Simulation summary

HSE06 hybrid DFT run on Cr2As [P4/nmm] (remark: doubtful: the cell isn't fully relaxed) finished: density of states within about 0.4 eV of the Fermi energy = 0.322 states/eV per atom, spin polarization near the Fermi level = 24.85 %, maximum local spin moment = 3.761 μB [measured: ordered moment = 1.34 μB (Cu2Sb type, for Cr, M(II) site)]
r2SCAN+D3(BJ)+SOC run on InGa5N5As [Cm], silicon dopant on a gallium site (site 2 of 5), 1 out of 15 finished: density of states within about 0.4 eV of the Fermi energy = 0.066 states/eV per atom
r2SCAN meta-GGA run on Sr4Zn3Ge [Pmm2], neutral zinc self-interstitial, 32 atoms per supercell finished: density of states within about 0.4 eV of the Fermi energy = 0.652 states/eV per atom
DFT (PBEsol) run on Ta6GaSb [Pm-3], scandium dopant on a tantalum site, 1 out of 24 finished: density of states within about 0.4 eV of the Fermi energy = 0.964 states/eV per atom
TM run on Sc4HfN5 [Immm], boron dopant on a nitrogen site (site 3 of 3), doped with 10% boron finished: density of states within about 0.4 eV of the Fermi energy = 0.213 states/eV per atom
WC run on Ba3FeC4 [P-1] finished: density of states within about 0.4 eV of the Fermi energy = 0.508 states/eV per atom, spin polarization near the Fermi level = -37.38 %, maximum local spin moment = 1.577 μB
r2SCAN meta-GGA run on Ca4Ag2ZnGa [R-3m], Cd substituting for Ag, 1 in 8 finished: density of states within about 0.4 eV of the Fermi energy = 0.576 states/eV per atom
optB88-vdW run on TiNb2Si2 [P4/mbm], Ge substituting for Si, 1 in 12 finished: density of states within about 0.4 eV of the Fermi energy = 0.399 states/eV per atom